amorphous InGaZnO4 of low density (5.24 g/cm³), O atom (bonded to 1 In and 2 Ga; 3.54 Å from the defect) at interstitial H (charge -1; as a hydroxyl; nearest metals Ga at 2.4 Å, Zn at 2.8 Å, In at 2.9 Å, Ga at 3.0 Å and Ga at 3.2 Å); r2SCAN (remark: not checked against measurements; a learned potential made the glass; it may ionize in a larger cell; metals trap two of the electrons, and in HSE06 such forms are almost never as stable as charge +1; includes a lasting rearrangement of the glass; without the cell's charged background, about 0.2 eV higher per unit of positive charge; with the core hole its sign may differ); initial-state O 1s binding-energy shift (relative to its element's mean in the defect-free film) -0.61 eV; initial-state O 1s binding-energy shift (relative to the same atom without the defect) -0.03 eV